DFT results

Crystal & Theory & Remark & Result \\
\hline
lone Mg adatom at a square-microfaceted A step on Re(0001) & transition-state theory on RPBE with r²SCAN+rVV10's prefactor & the same calculation in r2SCAN+rVV10 missed its lab check on barriers & jump rate per path over the step edge to the lower terrace at 25 °C 840000 s⁻¹; jump rate per path over the step edge to the lower terrace at 100 °C 1.8e+07 s⁻¹; jump rate per path over the step edge to the lower terrace at 250 °C 5.6e+08 s⁻¹; jump rate per path over the step edge to the lower terrace at 400 °C 3.9e+09 s⁻¹ \\
lone Mo adatom at a square-microfaceted A step on Mg(0001) & transition-state theory on r²SCAN+rVV10 & this method missed its lab check on barriers; the adatom is metastable, as it's lower once it enters or rearranges the surface & jump rate per path over the step edge to the lower terrace at 25 °C 49000 s⁻¹; jump rate per path over the step edge to the lower terrace at 100 °C 1.6e+06 s⁻¹; jump rate per path over the step edge to the lower terrace at 250 °C 8.9e+07 s⁻¹; jump rate per path over the step edge to the lower terrace at 400 °C 8.2e+08 s⁻¹ \\
individual Ni adatom at the Pd(111) B-step with triangular microfacets & transition-state theory on r²SCAN+rVV10 with PBEsol's prefactor & this method missed its lab check on barriers; the slab's magnetism may be an artefact & jump rate per path over the step edge to the lower terrace at 25 °C 0.28 s⁻¹; jump rate per path over the step edge to the lower terrace at 100 °C 120 s⁻¹; jump rate per path over the step edge to the lower terrace at 250 °C 110000 s⁻¹; jump rate per path over the step edge to the lower terrace at 400 °C 4.9e+06 s⁻¹ \\
lone Al adatom at a square-microfaceted A step on Ti(0001) & transition-state theory on RPBE with PBEsol's prefactor & the same calculation in r2SCAN+rVV10 missed its lab check on barriers & jump rate per path over the step edge to the lower terrace at 25 °C 3.6e-06 s⁻¹; jump rate per path over the step edge to the lower terrace at 100 °C 0.017 s⁻¹; jump rate per path over the step edge to the lower terrace at 250 °C 270 s⁻¹; jump rate per path over the step edge to the lower terrace at 400 °C 57000 s⁻¹ \\
single Ag adatom at a close-packed step on the Ni(100) surface & transition-state theory on r²SCAN+rVV10 with RPBE's prefactor & this method missed its lab check on barriers & jump rate per path over the step edge to the lower terrace at 25 °C 0.030 s⁻¹; jump rate per path over the step edge to the lower terrace at 100 °C 18 s⁻¹; jump rate per path over the step edge to the lower terrace at 250 °C 27000 s⁻¹; jump rate per path over the step edge to the lower terrace at 400 °C 1.5e+06 s⁻¹ \\
a single Ag adatom at an A step (with a square microfacet) of Rh(111) & transition-state theory on PBEsol & the same calculation in r2SCAN+rVV10 missed its lab check on barriers & jump rate per path over the step edge to the lower terrace at 25 °C 400000 s⁻¹; jump rate per path over the step edge to the lower terrace at 100 °C 8.3e+06 s⁻¹; jump rate per path over the step edge to the lower terrace at 250 °C 2.6e+08 s⁻¹; jump rate per path over the step edge to the lower terrace at 400 °C 1.7e+09 s⁻¹ \\
lone Al adatom at a square-microfaceted A step on Zn(0001) & transition-state theory on PBEsol with r²SCAN+rVV10's prefactor & the same calculation in r2SCAN+rVV10 missed its lab check on barriers; the adatom is metastable, as it's lower once it enters or rearranges the surface; only a scale, as the barrier is under 3 kT & jump rate per path over the step edge to the lower terrace at 250 °C 1.2e+11 s⁻¹; jump rate per path over the step edge to the lower terrace at 400 °C 2.2e+11 s⁻¹ \\
individual Mn adatom at the Pt(111) B-step with triangular microfacets & transition-state theory on r²SCAN+rVV10 with PBEsol's prefactor & this method missed its lab check on barriers; the slab's magnetism may be an artefact & jump rate per path over the step edge to the lower terrace at 25 °C 16000 s⁻¹; jump rate per path over the step edge to the lower terrace at 100 °C 720000 s⁻¹; jump rate per path over the step edge to the lower terrace at 250 °C 5.4e+07 s⁻¹; jump rate per path over the step edge to the lower terrace at 400 °C 6e+08 s⁻¹ \\
individual Bi adatom at the Hf(0001) B-step with triangular microfacets & transition-state theory on RPBE with PBEsol's prefactor & the same calculation in r2SCAN+rVV10 missed its lab check on barriers; the program warned about an electronic state & jump rate per path over the step edge to the lower terrace at 25 °C 46 s⁻¹; jump rate per path over the step edge to the lower terrace at 100 °C 5200 s⁻¹; jump rate per path over the step edge to the lower terrace at 250 °C 1.1e+06 s⁻¹; jump rate per path over the step edge to the lower terrace at 400 °C 2.2e+07 s⁻¹ \\
lone Mg adatom at a square-microfaceted A step on Au(111) & transition-state theory on r²SCAN+rVV10 & this method missed its lab check on barriers; the adatom is metastable, as it's lower once it enters or rearranges the surface & jump rate per path over the step edge to the lower terrace at 25 °C 2.8e+07 s⁻¹; jump rate per path over the step edge to the lower terrace at 100 °C 3e+08 s⁻¹; jump rate per path over the step edge to the lower terrace at 250 °C 4.4e+09 s⁻¹; jump rate per path over the step edge to the lower terrace at 400 °C 2e+10 s⁻¹ \\
lone Sb adatom at a square-microfaceted A step on Ag(111) & transition-state theory on r²SCAN+rVV10 & this method missed its lab check on barriers & jump rate per path over the step edge to the lower terrace at 25 °C 6.6 s⁻¹; jump rate per path over the step edge to the lower terrace at 100 °C 1300 s⁻¹; jump rate per path over the step edge to the lower terrace at 250 °C 500000 s⁻¹; jump rate per path over the step edge to the lower terrace at 400 °C 1.4e+07 s⁻¹ \\
individual Sn adatom at the Ir(111) B-step with triangular microfacets & transition-state theory on r²SCAN+rVV10 & this method missed its lab check on barriers; the program warned about an electronic state & jump rate per path over the step edge to the lower terrace at 25 °C 110000 s⁻¹; jump rate per path over the step edge to the lower terrace at 100 °C 2.9e+06 s⁻¹; jump rate per path over the step edge to the lower terrace at 250 °C 1.3e+08 s⁻¹; jump rate per path over the step edge to the lower terrace at 400 °C 1e+09 s⁻¹ \\
single Ru adatom at a close-packed step on the Nb(110) surface & transition-state theory on r²SCAN+rVV10 with PBEsol's prefactor & this method missed its lab check on barriers; the adatom is metastable, as it's lower once it enters or rearranges the surface; the program warned about an electronic state; the slab's magnetism may be an artefact & jump rate per path over the step edge to the lower terrace at 25 °C 5.5e-15 s⁻¹; jump rate per path over the step edge to the lower terrace at 100 °C 1.1e-09 s⁻¹; jump rate per path over the step edge to the lower terrace at 250 °C 0.0013 s⁻¹; jump rate per path over the step edge to the lower terrace at 400 °C 2.9 s⁻¹ \\
single Mg adatom at a close-packed step on the Ta(110) surface & transition-state theory on r²SCAN+rVV10 with PBEsol's prefactor & this method missed its lab check on barriers; the slab's magnetism may be an artefact & jump rate per path over the step edge to the lower terrace at 25 °C 230 s⁻¹; jump rate per path over the step edge to the lower terrace at 100 °C 25000 s⁻¹; jump rate per path over the step edge to the lower terrace at 250 °C 5e+06 s⁻¹; jump rate per path over the step edge to the lower terrace at 400 °C 9.4e+07 s⁻¹ \\
single Mo adatom at a close-packed step on the V(110) surface & transition-state theory on r²SCAN+rVV10 with PBEsol's prefactor & this method missed its lab check on barriers; the adatom is metastable, as it's lower once it enters or rearranges the surface & jump rate per path over the step edge to the lower terrace at 25 °C 1.7e-20 s⁻¹; jump rate per path over the step edge to the lower terrace at 100 °C 4.9e-14 s⁻¹; jump rate per path over the step edge to the lower terrace at 250 °C 1.1e-06 s⁻¹; jump rate per path over the step edge to the lower terrace at 400 °C 0.014 s⁻¹ \\